Calculated properties

According to LDA, ordered Ge$_{0.75}$Si$_{0.25}$ (space group P$\bar{4}$m2) ((100)-plane biaxial strain: -3%, cell clamped out of plane) (remark: doubtful: the gap is so narrow that the bands may be crossed or inverted) has a calculated minimum vertical band gap of 0.204 eV.

According to r2SCAN+D3(BJ)-ATM, spinel Y2CdS4 (space group Fd-3m) (remark: without LO-TO splitting) has an ω$_{max}$(Γ) of 341 cm-1.

At the r2SCAN level, Ga$_{3}$AlN$_{2}$P$_{2}$ (space group Cm) ([010] axis strained uniaxially by -2.4%) shows a length of lattice vector a of 13.04 Å, a lattice parameter b of 3.420 Å, a c lattice constant of 6.117 Å, a theoretical density of 4.486 g cm⁻³, a nearest-neighbor distance averaged over all atoms of 2.053 Å and a minimum first-shell distance around P of 2.238 Å.

According to PBEsol, HgBa$_{2}$CuO$_{4}$ (space group P4/mmm) ((001) biaxial strain, ε = -1.5%) has a cell volume per atom of 17.4 A^3/atom.